Calculated properties

Mg2Au5 (C2/c)
functional: r2SCAN meta-GGA
mean imaginary part of the interband dielectric function from 800 to 2500 nm: 55

C11H18N4O2S2 (No. 2)
functional: r²SCAN+rVV10
number of 2p electrons per carbon atom in filled states: 2.8
occupied C 2p band center relative to the valence band maximum: -5.83 eV
number of 1s electrons per hydrogen atom in filled states: 0.7
occupied H 1s band center relative to the valence band maximum: -5.78 eV
number of 2p electrons per oxygen atom in filled states: 4.5
occupied O 2p band center relative to the valence band maximum: -3.23 eV